Simulation summary

Compound & System & Theory & Remark & Bader charge of the Sn atom [e] & Total Bader charge of the ligands [e] & Outward displacement of the Sn atom [Å] & Length of the Sn atom's shortest bond to the surface [Å] & Number of the Sn atom's remaining bonds to the surface \\
\hline
(001) facet of SnF4 & top Sn atom (originally bonded to 6 F) carrying 2 PMe3, 1.65 nm² cell & r²SCAN+rVV10 & a state may be metastable & 2.21 & 1.00 & 2.28 & 2.11 & 2 \\
clean rutile SnO2(110) surface & top Sn atom (originally bonded to 5 O) carrying 3 CH3COO (the surface has 3 H on its O atoms), 1.29 nm² cell & r²SCAN+rVV10 & a state may be metastable; sensitive to the slab's thickness & 2.57 & -2.00 & 1.27 & 2.13 & 4 \\